Calculations on MnTi2S6 in P-3m1 with DFT-HSE06 yield a computed smallest direct gap of 1.10 eV. With DFT-HSE06, we obtain for CaGa2N2 in R-3m a computed smallest direct gap of 2.35 eV. Calculations on YAgTe2 in P-421m with r²SCAN+rVV10 yield a computed smallest direct gap of 1.10 eV. With DFT-HSE06, we obtain for Sc2GeTe4 in R-3m a computed smallest direct gap of 1.53 eV.